First-principles data

| Compound | Symmetry | Functional | Result |
|---|---|---|---|
| SrPdZnGe2 | I-4m2 | r²SCAN | C11 138 GPa; C12 33.6 GPa; C13 57.9 GPa; C33 134 GPa; C44 39.6 GPa; C66 28.0 GPa |
| LiBS2O8 | Pc | r²SCAN | C44 20.5 GPa; C55 17.1 GPa; C66 16.7 GPa; C15 1.1 GPa; C25 -2.4 GPa; C35 -7.3 GPa |
| MnP2S8 | P-1 | r2SCAN+rVV10 | C45 -4.4 GPa; C46 -1.0 GPa; C56 6.1 GPa |
| La2GaAl5 | Amm2 | r²SCAN | C11 155 GPa; C12 37.4 GPa; C13 35.4 GPa; C22 95.5 GPa; C23 49.2 GPa; C33 103 GPa |
| Y6O | Pnma | r²SCAN | C11 108 GPa; C12 20.6 GPa; C13 24.0 GPa; C22 94.5 GPa; C23 42.8 GPa; C33 92.9 GPa |
| Gd2RuB6 | Pbam | r²SCAN | C11 408 GPa; C12 55.6 GPa; C13 118 GPa; C22 463 GPa; C23 91.4 GPa; C33 388 GPa |
| Ba3CrNb2O9 | P-3m1 | r2SCAN+U | C11 311 GPa; C12 104 GPa; C13 105 GPa; C33 313 GPa; C44 104 GPa; C14 -1.3 GPa |
| SrCa5Sb4 | C2/m | r2SCAN+rVV10 | C44 24.9 GPa; C55 7.0 GPa; C66 23.6 GPa; C15 4.2 GPa; C25 -1.9 GPa; C35 -0.8 GPa |